Calculated properties

Compound & Space group & System & Theory & Remark & Result \\
\hline
VNbW$_{2}$O$_{10}$ & P4mm & neutral vacant O site (Va$_{O}$) (next to 1 V), 28-atom cell, μ$_{i}$ = μ$_{i}$(pure element) & TM & doubtful: it includes the strain energy of another functional's geometry & formation energy 3.51 eV \\
Nb$_{24}$Al$_{27}$Co & R$\bar{3}$m & - & HSEsol & - & average DOS within approximately ±0.4 eV of the Fermi level 0.445 states/eV per atom \\